Simulation summary

BeZn$_3$S$_2$Se$_2$ (space group Cmm2, #35)
functional: GLLB-SC
theoretical band gap: 3.57 eV

BaSrCa$_2$P$_2$O (space group I4mm, #107), uniaxially strained by +1% along [001]
functional: LDA
theoretical band gap: 0.56 eV